Calculated properties

## free pair of neutral iodine and iridium atoms, lowest electronic state found, head-on collision, by centre-of-mass energy
scalar-relativistic r²SCAN results
remark: not checked against measurements; lacks spin-orbit coupling, which matters here
minimum approach distance at an energy of 1 eV: 1.941 angstrom
minimum approach distance at an energy of 3 eV: 1.870 angstrom
minimum approach distance at an energy of 10 eV: 1.720 angstrom
minimum approach distance at an energy of 30 eV: 1.523 angstrom
minimum approach distance at an energy of 100 eV: 1.268 angstrom

## (110) face of bare tungsten, ordered monolayer of the carboxylic acid C12H24O2 (R-COOH → RCOO* + ½ H2, R = undecyl)
BEEF-vdW on rev-vdW-DF2 geometries results
remark: this kind of calculation missed its lab check; at one density or more, a carboxylate has bent over, and binds through its carbon too
coverage Γ of lowest E per molecule (tested at 3.54, 4.04 and 4.72): 4.72 molecules/nm²

## a-In–Ga–Zn–O with cation ratio In:Ga:Zn = 1:1:4, Zn atom (bonded to 4 O; 3.86 Å from the defect) at interstitial H (charge -1; as a hydroxyl; nearest metals In at 2.5 Å, Zn at 2.7 Å, Zn at 2.7 Å, Zn at 2.7 Å and Zn at 2.7 Å)
LAK on r²SCAN geometries results
remark: such values missed their lab check; a learned potential made the glass; metals trap two of the electrons, and in HSE06 such forms are almost never as stable as charge +1; includes a lasting rearrangement of the glass
C_Q(⁶⁷Zn): 20.4 MHz

## outward diffusion of O at the Si-terminated Mo3Si(110) surface, 1.5 O atoms/nm², from its most stable site up to 2.15 Å deep to that on the surface
BEEF-vdW on rescaled rev-vdW-DF2 geometries results
remark: not checked against measurements
overall activation energy (no ZPE): 0.03 eV

## the aqueous cleavage of the Si-C bond of Si(OH)3-CH2SiH3 (a cluster model of SiC or SiCO) by HF2⁻, 1 further explicit water, etchant at 1 mol/L, associative path
DLPNO-CCSD(T)/CBS//B3LYP-D4 plus ωB97M-V/SMD solvation results
remark: this method missed its lab check; with so few waters the separated reactants lie too high, so the etchant seems too reactive
Gibbs free energy of the reactant complex relative to the separated reactants at 25 °C: 9.5 kJ/mol
Gibbs energy of activation Δ‡G for TS1 measured from the isolated reactants (formation of the Si-F bond, 25 °C): 57.3 kJ/mol
Gibbs free energy of the intermediate (adduct) relative to the separated reactants at 25 °C: 42.9 kJ/mol
ΔG of TS2 vs. separated reactants (Si–C cleavage + H transfer, 25 °C): 137.6 kJ/mol
Gibbs free energy change from the separated reactants to the product complex at 25 °C: -73.2 kJ/mol

## CH2CHCH2O* → CHCHCH2O* + H* on Co(0001)
rev-vdW-DF2 results
remark: not checked against measurements
ΔE_rxn (species adsorbed separately): 0.05 eV

## YAl3N4 in #8, substitutional ruthenium impurity at the aluminum site (RuAl), an ordered alloy, on the 2a site with 4 N neighbours at a mean 1.95 Å
HSE results
zero-phonon line for hole capture in charge state 0: 1.92 eV
relaxation energy for hole capture in charge state 0: 0.73 eV
mean phonon energy ħω for hole capture at q = 0: 67 meV
HR factor S, lower limit (h⁺ capture, charge state 0): 11.0
classical NMP hole-capture barrier (initial charge state 0): 0.48 eV
luminescence band maximum for radiative capture of a hole by the defect with charge 0: 1.19 eV

## gas-phase protolysis MoOCl4 + HN(CH3)2 → MoO(N(CH3)2)Cl3 + HCl
CCSD(T)//ωB97X-D3(BJ) results
remark: the same calculation in ωB97M-V missed its lab check on activation energies; its basis overbinds saddles with such heavy atoms, so the barrier is probably too low
activation enthalpy at 298 K relative to the separated reactants on the singlet surface: 16.1 kJ/mol

## interstitial H near the interface of amorphous Al2O3 on amorphous InGa3Zn2O8, 5.7 Å into the amorphous Al2O3 from interface 2, bonded to 1 O at charge +1, bonded to 2 Al at charge -1
r²SCAN results
remark: one site in one model; a metastable level in HSE06; its depth differs with its charge; the same calculation in HSE06 missed its lab check
defect level (0/-1) above E_V of a-InGa3Zn2O8: 1.34 eV

## Al on Hf's site in a stack of amorphous HfO2 between Ti3AlC(001) electrodes, 2.9 Å from the electrode's outer plane at interface 1, at a site bonded to 1 Al + 5 O, 7.2×10¹³ per cm²
LAK results
remark: one site in one model; includes a wider rearrangement of the stack; far spins add noise; not checked against measurements
ΔH_f at the electrode Fermi level vs. fcc Al and hcp Hf: 1.28 eV

## RhSi in P213, Rh on Si's site paired with one Si vacancy
r²SCAN results
remark: this method missed its lab check on diffusion in compounds
effective energy of formation of the defect at 300 °C, stoichiometric crystal: 2.95 eV

## 2H-AlN, yttrium–vacancy complex (YAl–VAl), net spin 2 μB at charge +1 and 3 μB at charge 0, in a metastable form at charge 0
r²SCAN results
remark: the same atoms are lower as another defect; a lower electronic state was found; such values missed their lab check
emission FWHM at 0 K for electron capture in charge state +1: 0.53 eV
emission linewidth at 0 K for hole capture by the 0 charge state: 0.59 eV

## hydroxylated anatase TiO2(001) surface (4.7 terminal OH/nm²), O atom (in ClMoO2; bonded to Mo, and to Ti of the surface) of the adsorbed product of the step O-H* + MoO2Cl2 → O-MoO2Cl* + HCl, coverage 0.78 per nm²
HSE06 ΔSCF on r²SCAN+rVV10 geometries results
remark: not checked against measurements; the real surface's full reconstruction is left out; the product may have lower forms
O 1s binding energy shift relative to O bonded to Mo in gas-phase MoO2Cl2: -2.17 eV

## baddeleyite-type HfO2, hydrogen–nitrogen complex (H_i–N_i), charge +1, spin 1/2, about C1 symmetry, nucleus: Hf with 7 O at 2.07 to 2.29 Å and 1 N at 2.69 Å, 2.69 Å from the atom with the most spin
r²SCAN on HSE06 geometries results
remark: this charge is never the stable one
Voronoi atomic spin population ρ: -0.001 electrons

## Si in #227, Te_Si at the ESF on the (111) plane, charge 0, relative to its site in the bulk
HSE06 on r²SCAN geometries (VASP) results
remark: not checked against measurements
relative energy of the site with local cubic stacking at a distance of 1.2 Å from the middle of the fault: -0.069 eV
site energy ΔE in a hexagonal (ABA) stacking environment, 2.0 Å from the central plane of the planar defect: 0.051 eV
relative energy of the site with local cubic stacking at a distance of 5.1 Å from the middle of the fault: -0.109 eV

## MoSi2 in I4/mmm, free-standing 0.68 nm thick (110) film, 3 atomic layers, 300 K, current along [1-1-1]
RPBE on rescaled r²SCAN geometries results
remark: not checked against measurements
width-normalized ballistic conductance at ΔE_F = -0.2 eV: 7.03 G₀/nm
width-normalized ballistic conductance at ΔE_F = -0.1 eV: 5.76 G₀/nm
width-normalized ballistic conductance at ΔE_F = +0.1 eV: 4.32 G₀/nm
width-normalized ballistic conductance at ΔE_F = +0.2 eV: 3.46 G₀/nm

## amorphous In-Ga-Zn oxide (In:Ga:Zn = 1:2:1), Ga atom (bonded to 4 O; 2.92 Å from the defect) at an O vacancy holding two H (charge 0; as two H on metals; the missing O was bonded to 1 In, 2 Ga and 1 Zn; nearest metals Zn at 1.9 Å, Ga at 2.0 Å, In at 2.2 Å, Ga at 3.0 Å and Ga at 3.2 Å)
r²SCAN results
remark: such values missed their lab check; a learned potential made the glass; includes a lasting rearrangement of the glass
⁷¹Ga NMR quadrupolar coupling parameter C_Q: 14.4 MHz
asymmetry parameter η of the electric field gradient tensor: 0.85

## amorphous In-Ga oxide (In:Ga = 1:1), O atom (bonded to 1 In and 2 Ga at 1.85 to 2.09 Å), defect-free, quenched sample 1
HSE06 on r²SCAN geometries results
remark: such values missed their lab check; a learned potential made the glass; the sign means little, as η is near 1
¹⁷O NMR quadrupolar coupling parameter C_Q: 2.81 MHz

## scission of surface-bound MoO(CH2CHCH2) into surface-bound MoO and CH2CHCH2 on Mo(321)
optB88-vdW//rev-vdW-DF2 results
remark: this method puts whole depositions too far uphill
ΔE_rxn (species adsorbed separately): -0.42 eV

## uncharged aqueous species [MoO2(H3SiO4)(OH)(H2O)2], distorted octahedral, singlet, ligand bound by 1 O, protonated at O ×3; ligand, in any protonation state: silicate
ωB97M-V/SMD//B3LYP-D4 with no outer waters results
HOMO eigenvalue: -11.031 eV
LUMO energy level (E_LUMO, potentially a diffuse state): 0.146 eV
solvation energy from a continuum solvent model: -185.0 kJ/mol
molecular dipole moment: 18.24 D

## gaseous tBuCl, name: tert-butyl chloride
binary-encounter-Bethe (BEB) theory on Hartree-Fock orbitals with an ωB97M-V threshold results
remark: not checked against measurements
electron impact energy at maximum σ_ion: 74 eV

## gas-phase reaction GaCl2(NHiPr) → GaCl2 + NHiPr
a collision-limit estimate on ωB97M-V//PBE0-D3(BJ) results
remark: not checked against measurements
log10 of the upper-bound first-order rate constant (s⁻¹) in the high-pressure limit at 200 °C: -17.2
log10 of the upper-bound first-order rate constant (s⁻¹) in the high-pressure limit at 300 °C: -10.7
log10 of the upper-bound first-order rate constant (s⁻¹) in the high-pressure limit at 400 °C: -6.1

## amorphous SiO2 with 4.1 OH per nm², reaction O-H* + Ru(C6H6)(chd) → O-Ru(C6H6)(chd·H)* (Ru(C6H6)(chd) = (benzene)(1,3-cyclohexadiene)ruthenium) at a full inhibitor layer of acetic acid (bound by AcOH + OH* → C2H3O2* + H2O; 3.4 per nm²), 1.45 nm² cell
r²SCAN+rVV10 results
remark: a spectator ligand has slipped on or left its metal; one patch of a glass that a learned potential made; the slab has a lower form
d(H–C) of the reacting pair at the TS: 2.06 angstrom
d(Ru–O) of the reacting pair at the TS: 2.37 angstrom
d(O–H) of the reacting pair at the TS: 1.42 angstrom
d(Ru–C) of the reacting pair at the TS: 2.21 angstrom

## gaseous CoCl2(SMe2)⁺, quintet, cation of: dichloro(dimethyl sulfide)cobalt
ωB97X-D3(BJ) results
remark: a ground state's spin is unsure
E_ZPE: 2.204 eV

## bare bixbyite Y2O3(111), surface Y atom (bonded to 5 O; 0.8 Å below the surface's top heavy atom; one of 12 alike)
r²SCAN ΔSCF on r²SCAN+rVV10 geometries results
remark: its lab check passed, but had no case like this; its calibration, in a metal, may not carry over; less sure for a transition metal in a compound
yttrium 3d5/2 ionisation energy referred to the vacuum level and calibrated against one measured line: 160.79 eV

## the gas-phase ion-pair formation e⁻ + CF3CH2CH3 → CF3⁻ + C2H5⁺ + e⁻, parent molecule: 1,1,1-trifluoropropane
B2GP-PLYP-D3(BJ)//ωB97X-D3(BJ) results
remark: not checked against measurements
0 K thermochemical threshold energy: 10.64 eV

## OH on amorphous Si3N4 bearing NH2 and NH at 4.3 and 4.3 per nm², respectively, coverage 0.86 per nm², intact
r²SCAN+rVV10 in VASP results
remark: not checked against measurements; one small patch, and a learned potential made the glass; the surface is metastable, as it has a lower form; a bond of the surface opens
adsorption energy (negative if bound): -2.92 eV

## underdense amorphous InGaZnO4 of density 5.24 g/cm³, O atom (bonded to 1 In and 2 Zn; to 2 In and 1 Zn without the defect; 2.63 Å from the defect) at an O vacancy holding one H (charge +1; as H on metal; the missing O was bonded to 1 In, 1 Ga and 1 Zn; nearest metals In at 2.1 Å, Zn at 2.4 Å, Ga at 3.3 Å, In at 3.5 Å and Zn at 3.7 Å)
LAK on r²SCAN geometries results
remark: such values missed their lab check; a learned potential made the glass; includes a lasting rearrangement of the glass; the sign means little, as η is near 1
¹⁷O NMR quadrupolar coupling parameter C_Q: -3.96 MHz

## clean (111) surface of iridium, O atom (bonded to H and C) of intact adsorbed HCOOH, coverage 0.98 per nm²
RPBE ΔSCF on r²SCAN+rVV10 geometries results
remark: not checked against measurements
ΔBE(O 1s) vs. O bonded to H and C in HCOOH(g), bare-surface work function added: -2.14 eV

## sapphire (Al2O3), substitutional indium impurity at the aluminum site (InAl), neutral, averaged over directions
r²SCAN + T-matrix and Boltzmann transport results
remark: this method missed its lab check
300 K lattice thermal conductivity at a defect density of 1E17 cm-3: 39.5 W/m-K
300 K lattice thermal conductivity at a defect density of 1E18 cm-3: 39.3 W/m-K
κ_ph (T = 300 K, n_def = 1 × 10¹⁹ cm⁻³): 37.4 W/m-K
k_ph (300 K, defect conc. 1e20 cm⁻³): 29.1 W/m-K
phonon thermal conductivity at 300 K and a defect density of 1 × 10²¹ cm⁻³: 14.6 W/m-K

## InSb in #216, In-site Fe at the (111) ISF, charge 0
r²SCAN results
remark: not checked against measurements
E_seg at the site nearest the fault plane, negative for binding: -0.015 eV
change in fault energy per 1% of sites, estimated for a dilute random solid solution: -0.5 mJ/m²

## HfO2 in the tetragonal P42/nmc structure with Y replacing 3.12% of the cations and F replacing 1.56% of the anions, stress-free, one quasi-random Hf31YO63F cell
r²SCAN+rVV10 results
remark: this method missed its lab check
energy relative to the polar orthorhombic Pca2_1 phase: 78.6 meV per formula unit